DFT results

Within DD-RSH-CAM, Pd on Ti's site in rutile TiO2 (P42/mnm) (remark: less sure for a partly filled d or f shell; a charge may not be stable) is found to have a (0/-) thermodynamic transition level above the valence band edge of 2.01 eV, a (0/-) thermodynamic transition level below the conduction band edge of 2.06 eV, a (-/2-) thermodynamic transition level above the valence band edge of 2.14 eV and a (-/2-) thermodynamic transition level below the conduction band edge of 1.94 eV.
The P(i) defect in boron carbide (B4C) (Cm, #8) was studied in r2SCAN with HSE06 band edges (remark: a lower state may be missing; a charge may not be stable; the host's gap may be too narrow), where its (-/3-) thermodynamic transition level above the valence band edge equals 3.56 eV and its (-/3-) thermodynamic transition level below the conduction band edge equals 0.23 eV.
Within DD-PBE0 on r2SCAN geometries, an interstitial La impurity in hydrogenated silicon carbonitride dielectric (amorphous SiCN:H, [H] = 39 at.%) (average of the lowest-energy sites of the cells) (remark: not checked against measurements; the glass is a bond-switching model) is found to have a (3+/+) thermodynamic transition level above the valence band edge of 1.62 eV and a (+/0) thermodynamic transition level above the valence band edge of 3.89 eV.
A vacancy of O next to a vacancy of Zr in HfZrO4 (Pc) (an ordered alloy, in its lowest form at each charge) was studied in DFT (r2SCAN) (remark: one charge would lose its carrier to a band; not checked against measurements), where its (3-/4-) thermodynamic transition level above the valence band edge equals 4.55 eV, its pressure coefficient of ε(-3/-4) − EV equals 13 meV/GPa and its pressure coefficient of EC − ε(-3/-4) equals 0 meV/GPa.
Rh on Mg's site in MgO (Fm-3m) was studied in DD-RSH-CAM (remark: less sure for a partly filled d or f shell; the host's gap may be too wide), where its (2+/+) thermodynamic transition level above the valence band edge equals 1.71 eV, its (2+/+) thermodynamic transition level below the conduction band edge equals 6.82 eV, its (+/0) thermodynamic transition level above the valence band edge equals 4.80 eV, its (+/0) thermodynamic transition level below the conduction band edge equals 3.72 eV, its (0/-) thermodynamic transition level above the valence band edge equals 5.57 eV and its (0/-) thermodynamic transition level below the conduction band edge equals 2.96 eV.
Within hybrid DFT (HSE06), a vacancy of O in β-Ga2O3 (C2/m) (on the O site with 3 Ga neighbours at a mean 1.87 Å, net spin 1 μB at charge +1 and 0 μB at charge 0, in a metastable form at charge +1) (remark: one charge is never the lowest (negative U)) is found to have a (+/0) thermodynamic transition level above the valence band edge of 2.00 eV and a (+/0) thermodynamic transition level below the conduction band edge of 2.21 eV.
Within hybrid DFT (HSE06), interstitial H next to interstitial N in 4H-SiC (P63mc) (in its lowest form at each charge) (remark: not checked against measurements) is found to have a (+/0) thermodynamic transition level above the valence band edge of 0.57 eV, a pressure coefficient of ε(+1/0) − EV of 4 meV/GPa and a pressure coefficient of EC − ε(+1/0) of -2 meV/GPa.
The Ru(i) defect in alpha-alumina (ground-state structure at each charge state q) was studied in DFT (r2SCAN) (remark: not checked against measurements), where its (3+/2+) thermodynamic transition level above the valence band edge equals 1.13 eV, its pressure coefficient of ε(+3/+2) − EV equals -22 meV/GPa and its pressure coefficient of EC − ε(+3/+2) equals 72 meV/GPa.